Simulation summary

* Na2PdSe2 (Immm), H at an interstitial site (H_{i}): the study of a defect (r2SCAN+rVV10, against HSE06's band edges) defect formation energy at mid-gap under the most favorable growth conditions 1.31 eV
* BaCuGa (C2/m), (100) surface plane: r2SCAN surface energy σ 0.52 J m⁻²
* CaF12Sn3 (P1): r2SCAN magnetization M 0.00 μB per atom
* Fe3Mn2NiSi2 (P42/nnm): r2SCAN B0 198 GPa
* MnO16SnTi6 (Cmm2): r2SCAN+U magnetization M 0.00 μB per atom
* RuSbSr (P4/nmm): r2SCAN+rVV10 shear modulus 37 GPa, Young's modulus 94 GPa
* N4YZr3 (P63/mmc): r2SCAN magnetization M 0.00 μB per atom
* CF6N5Y9 (Cm): r2SCAN cell volume per atom 14.3 Å³ per atom